Simulation summary

| formula | method | remark | F-H distance (broken bond, in the product) [Å] | F-H Mayer bond order (broken bond, in the product) | Rh-F distance (new bond in the product) [Å] | Rh-F Mayer bond order (new bond in the product) | Rh-H distance (new bond in the product) [Å] | Rh-H Mayer bond order (new bond in the product) |
|---|---|---|---|---|---|---|---|---|
| the gas-phase oxidative addition Rh(CH2CHCH2)(CO)2 + HF → RhH(CH2CHCH2)F(CO)2 | ωB97X-D3(BJ) | the path may end in a higher isomer of the product | 3.62 | 0.05 | 2.07 | 0.63 | 1.55 | 0.85 |